Simulation summary

crystal & symmetry & method & result \\
\hline
Ca$_4$N$_2$Te & Cmcm & r2SCAN meta-GGA & hydrostatic pressure coefficient of the energy gap -10.2 meV/GPa; computed band gap volume deformation potential 0.62 eV; computed change in the smallest direct energy gap per unit volumetric strain 0.23 eV; bulk modulus under hydrostatic loading 60.5 GPa \\
hexagonal NiTlF$_3$ & - & r2SCAN+U & hydrostatic pressure coefficient of the energy gap -5.1 meV/GPa; computed band gap volume deformation potential 0.38 eV; computed change in the smallest direct energy gap per unit volumetric strain 0.42 eV; logarithmic volume derivative of the magnetic moment 0.04; bulk modulus under hydrostatic loading 74.5 GPa \\
V$_2$P$_3$O$_{10}$ & P2$_1$/m & r2SCAN+U & hydrostatic pressure coefficient of the energy gap 9.1 meV/GPa; computed band gap volume deformation potential -1.10 eV; computed change in the smallest direct energy gap per unit volumetric strain -1.04 eV; logarithmic volume derivative of the magnetic moment 0.08; bulk modulus under hydrostatic loading 121 GPa \\
Bi$_2$BaF$_8$ & C2/m & r2SCAN meta-GGA & hydrostatic pressure coefficient of the energy gap 4.1 meV/GPa; computed band gap volume deformation potential -0.32 eV; computed change in the smallest direct energy gap per unit volumetric strain -0.84 eV; bulk modulus under hydrostatic loading 76.7 GPa \\